{"compound": "gaseous SiMe2Et", "system": "name: ethyldimethylsilicon", "method": "G0W0@ωB97X-D3(BJ)//ωB97X-D3(BJ)", "remark": "not checked against measurements", "binding energy of occupied level 1, counted from the highest, with levels of like energy grouped [eV]": 7.5, "binding energy of occupied level 2, counted from the highest, with levels of like energy grouped [eV]": 10.5, "binding energy of occupied level 3, counted from the highest, with levels of like energy grouped [eV]": 11.0, "binding energy of occupied level 4, counted from the highest, with levels of like energy grouped [eV]": 12.6, "binding energy of occupied level 5, counted from the highest, with levels of like energy grouped [eV]": 13.0, "binding energy of occupied level 6, counted from the highest, with levels of like energy grouped [eV]": 13.8}
{"compound": "reaction Ru(dmbd)(CO)3* → Ru(CO)3* + dmbd* on Al-terminated RuAl(100) precovered with 1.2 dmbd per nm²", "system": "1.61 nm² cell, dmbd: 2,3-dimethylbutadiene", "method": "r²SCAN+rVV10//rev-vdW-DF2", "remark": "the same calculation in rev-vdW-DF2 missed its lab check on clean surfaces' barriers", "activation barrier relative to the adsorbed reactant [eV]": 0.75}
{"compound": "La on Ti's site in a stack of amorphous HfO2 and amorphous SiO2 between TiN(001) electrodes with 1.7 more O per nm²", "system": "0.6 Å from the electrode's outer plane at interface 1 (with the amorphous HfO2), at a site bonded to 5 N + 1 O, 8.6×10¹³ per cm²", "method": "DFT-PBEsol", "remark": "one site in one model", "q_B(La), the net Bader charge [e]": 1.73}
{"compound": "a Si dangling bond (backed by two Si and one O) with As in place of the Si near the interface of HfO2 on Si(001)", "system": "0.5 Å into the Si from interface 1, the upper (001) face of Si against HfO2", "method": "DFT (r2SCAN)", "remark": "one site in one model; shallow levels aren't counted", "equilibrium trap charge state with E_F at E_v of Si [e]": 0.00, "thermodynamically stable charge state for E_F at the Si CBM [e]": -2}
{"compound": "gaseous WBr5", "system": "name: tungsten pentabromide", "method": "G0W0@ωB97X-D3(BJ)//ωB97X-D3(BJ)", "remark": "not checked against measurements", "binding energy of occupied level 7, counted from the highest, with levels of like energy grouped [eV]": 12.2, "binding energy of occupied level 8, counted from the highest, with levels of like energy grouped [eV]": 12.7, "binding energy of occupied level 9, counted from the highest, with levels of like energy grouped [eV]": 13.1, "binding energy of occupied level 10, counted from the highest, with levels of like energy grouped [eV]": 13.2, "binding energy of occupied level 11, counted from the highest, with levels of like energy grouped [eV]": 13.5, "binding energy of occupied level 12, counted from the highest, with levels of like energy grouped [eV]": 14.2}
{"compound": "α-alumina", "system": "Mg_{Al}-Ge_{Al} associate, charge -1, spin 1/2, about C3 symmetry, nucleus: Ge with 6 O at 2.02 to 2.04 Å, part of the defect and with the most spin", "method": "hybrid DFT (HSE06)", "remark": "this charge is never the stable one; the isotropic part lacks core polarization", "isotropic hyperfine coupling A_iso of the ⁷³Ge nucleus [MHz]": -1591, "b(⁷³Ge) (hyperfine tensor with A∥ = a + 2b) [MHz]": -2.33}
{"compound": "amorphous In-Zn-O with In:Zn = 5:1", "system": "O atom (bonded to 3 In at 2.04 to 2.14 Å), defect-free quenched configuration #5", "method": "LAK on r²SCAN geometries", "remark": "such values missed their lab check; a learned potential made the glass", "C_Q (e²qQ/h) of ¹⁷O [MHz]": 4.04}
{"compound": "the gas-phase dissociative electron attachment e⁻ + Sb(SiMe3)Cl2 → Sb(SiMe3)Cl⁻ + Cl", "method": "B2GP-PLYP-D3(BJ)//ωB97X-D3(BJ)", "remark": "not checked against measurements", "0 K thermochemical limit for the reaction [eV]": 1.59}
{"compound": "amorphous In-Ga-O with In:Ga = 3:1", "system": "O atom (bonded to 3 In; to 4 In without the defect; 2.37 Å from the defect) (the lower in coupling of 2 such) at interstitial H (charge -1; as a hydroxyl; nearest metals In at 2.4 Å, In at 2.6 Å, In at 2.8 Å, In at 2.8 Å and In at 3.5 Å)", "method": "DFT (r2SCAN)", "remark": "such values missed their lab check; a learned potential made the glass; it may ionize in a larger cell; metals trap two of the electrons, and in HSE06 such forms are almost never as stable as charge +1; includes a lasting rearrangement of the glass", "C_Q (e²qQ/h) of ¹⁷O [MHz]": 4.06, "EFG tensor asymmetry": 0.08}
{"compound": "cubic BN (F-43m) with a 6.25% C fraction on the N sublattice (5.3×10²¹ cm⁻³)", "system": "neutral dopants in a periodic supercell, undoped r2SCAN lattice parameters, without SOC", "method": "HSE06 on r²SCAN geometries", "remark": "this method missed its lab check", "theoretical hole-induced band gap change in the pristine host (jellium model, equal carrier density) [eV]": -0.043, "hole optical effective mass (undoped host, same hole concentration, jellium background) [m_0]": 0.714, "unscreened plasma frequency ħω_p (undoped host, same hole density, compensating jellium) [eV]": 3.20}
{"compound": "clean NiSi(010) (Pnma setting, b the shortest axis)", "system": "C atom (bonded to 2 H, N and C; one of 4 alike) of intact adsorbed Hf(NEtMe)4, adsorbate coverage of 0.44 per nm²", "method": "RPBE ΔSCF on r²SCAN+rVV10 geometries", "remark": "not checked against measurements; the thin slab distorts; the surface is metastable, as it has a lower form; the hole is probably overscreened in this small cell; a charge-transfer final state, so the main line may lie higher", "core-level C 1s binding-energy shift (relative to C bonded to 2 H, N and C in gaseous Hf(NEtMe)4, after adding the adsorbate-free surface's work function) [eV]": 0.19}
{"compound": "amorphous In-Ga-Zn oxide (In:Ga:Zn = 3:2:1)", "system": "Ga atom (bonded to 4 O; 3.96 Å from the defect) at an O vacancy holding one H (charge +1; as H on metal; the missing O was bonded to 1 In, 1 Ga and 2 Zn; nearest metals In at 2.0 Å, Zn at 2.1 Å, Zn at 2.3 Å, Ga at 2.5 Å and In at 3.6 Å)", "method": "HSE06 on r²SCAN geometries", "remark": "such values missed their lab check; a learned potential made the glass; includes a lasting rearrangement of the glass", "⁷¹Ga C_Q [MHz]": -16.2}